Calculations on the (021) surface of WAl4 in Cm with the study of adsorption in HSE06 (starting from r2SCAN's structures) yield an energy of oxygen adsorption with the Heyd–Scuseria–Ernzerhof (HSE06) functional of -2.07 eV. Calculations on V2Ga2C(0001) in P6_3/mmc with the study of adsorption in HSE06 (starting from r2SCAN's structures) yield an energy of oxygen adsorption with the Heyd–Scuseria–Ernzerhof (HSE06) functional of -0.27 eV. Calculations on Sc2SiSb(010) in Cmcm with the study of adsorption in HSE06 (starting from r2SCAN's structures) yield an energy of oxygen adsorption with the Heyd–Scuseria–Ernzerhof (HSE06) functional of 0.04 eV. With the study of adsorption in HSE06 (starting from r2SCAN+rVV10's structures), we obtain for Mg2CdZn2Te5(1110) in I-4m2 an energy of oxygen adsorption with the Heyd–Scuseria–Ernzerhof (HSE06) functional of 1.03 eV, an energy of sulfur adsorption with the Heyd–Scuseria–Ernzerhof (HSE06) functional of 0.35 eV and a difference in adsorption energies (O minus S) at the HSE06 level of 0.68 eV.